We ran DD-PBE0 on interstitial hydrogen in amorphous InGaZnO₄ quenched at 270 K/ps (mean value over the sites) (remark: a learned potential made the glass; not checked against measurements; some of its traps are shallow in r2SCAN, and may ionise in a larger cell) and found that its (+/-) defect level below the bottom of the conduction band is -0.13 eV and its E_CBM − ε(+1/-1), with any energy-lowering hop made in each charge state is -0.11 eV.